Simulation summary

orthorhombic titanium disilicide (Fddd, #70), Re-for-Ti substitution, rich limits from the elemental reference phases or the onset of spontaneous vacancy formation, neglecting secondary compound phases by PBEsol on r2SCAN geometries (remark: not checked against measurements) => Re impurity formation energy in the Ti-rich limit, referenced to bulk Re 0.46 eV, Re impurity formation energy in the Si-rich limit, referenced to bulk Re -1.55 eV
cubic columbium carbide (Fm-3m, #225), Au-for-Nb substitution, rich limits from the elemental reference phases or the onset of spontaneous vacancy formation, neglecting secondary compound phases by DFT (r2SCAN) (remark: not checked against measurements) => Au impurity formation energy in the Nb-rich limit, referenced to bulk Au 5.50 eV, Au impurity formation energy in the C-rich limit, referenced to bulk Au 5.43 eV
an extra B atom in amorphous W50Si20N30, relaxed from the largest voids, mean over sites by PBEsol on r2SCAN geometries (remark: not checked against measurements; a learned potential made the glass; the glass settled further at some sites) => formation energy in the B-rich limit (bulk B reference) -0.07 eV
hexagonal tantalum(III) nitride (P-6m2, #187), Au-for-Ta substitution by DFT (r2SCAN) (remark: not checked against measurements) => dissolution energy of Au with elemental bulk Au and Ta as reference states 5.97 eV
Ir interstitial in a-Si4O5N2, total charge +3, E_F halfway between the band edges, sample mean over cells with the metal at each cell's lowest-energy site by PBEsol on r2SCAN geometries (remark: not checked against measurements; a learned potential made the glass) => formation energy in the Ir-rich limit (bulk Ir reference) 8.89 eV, solution energy relative to an isolated Ir atom 0.52 eV
Sn interstitial in a-Zr2Al2O7, total charge +4, E_F halfway between the band edges, sample mean over cells with the metal at each cell's lowest-energy site by DD-PBE0 on r2SCAN geometries (remark: not checked against measurements; a learned potential made the glass) => solution energy relative to an isolated Sn atom -2.46 eV
As2Se3 in the amorphous state, one CO molecule, lowest-energy solute site in one amorphous cell, centred 2.7 Å from the nearest atom of the solute-free host, minimum solute–host separation r(C–As) = 2.76 Å by rev-vdW-DF2 on r2SCAN+rVV10 geometries (remark: not checked against measurements; a learned potential made the glass) => E_sol (vs. free gas, < 0 if bound) -0.10 eV
NbSi2 (P6222), Bi on Si's site, rich limits set by the pure elements or spontaneous vacancies, ignoring other compounds by RPBE on r2SCAN geometries (remark: not checked against measurements) => Bi impurity formation energy in the Nb-rich limit, referenced to bulk Bi 2.18 eV, Bi impurity formation energy in the Si-rich limit, referenced to bulk Bi 2.97 eV
W (Pm-3n), Y on W's site, the lowest of the inequivalent sites by DFT (r2SCAN) (remark: not checked against measurements) => Y defect formation energy (reference: elemental bulk Y) 2.55 eV
HfO2 in the amorphous state, one triplet O2 molecule, lowest-energy solute site in one amorphous cell, centred 1.62 Å from the nearest atom of the solute-free host, minimum solute–host separation r(O–Hf) = 2.27 Å by r2SCAN+rVV10 (remark: not checked against measurements; a learned potential made the glass; bonds of the glass change; the search can miss sites where the gas takes an electron or reacts) => E_sol (vs. free gas, < 0 if bound) 1.73 eV, zero-point energy correction to the solution energy 0.06 eV
Ni interstitial in a-TiO2, total charge +2, E_F halfway between the band edges, sample mean over cells with the metal at each cell's lowest-energy site by HSE06 on r2SCAN geometries (remark: not checked against measurements; a learned potential made the glass) => solution energy relative to an isolated Ni atom -5.87 eV
amorphous Si44O66 cell representing SiOₓ at x = 1.5, one N2 molecule, lowest-energy solute site in one amorphous cell, centred 3.05 Å from the nearest atom of the solute-free host, minimum solute–host separation r(N–O) = 2.95 Å by PBE0-D3(BJ) on r2SCAN+rVV10 geometries (remark: not checked against measurements; the glass is a bond-switching model) => E_sol (vs. free gas, < 0 if bound) -0.28 eV